When Sr2GeO2Te2 (C2/m) is calculated with HSE, the computed energy gap is 1.2 eV.

We ran PET-OMat-S (machine-learned potential) on tetragonal TaMnNi2 (P4/mmm) and found that its ΔHf is -0.2 eV atom⁻¹.

We ran r²SCAN on Na2MnSnSe4 (I-4) and found that its reflectance (589 nm) is 23.20 %, its n at 589 nm is 2.793, its optical constant k at λ = 589 nm is 0.399, its n at 193 nm is 1.849 and its optical constant k at λ = 193 nm is 1.387.

When tetragonal Ni3Ga (I4/mmm) is calculated with LDA (remark: doubtful: the average over energy may be far from the value at the Fermi level itself, and can even change the other way), the near-Fermi-level density of states (DOS, window half-width ≈ 0.2 eV) is 1.265 states/eV per atom.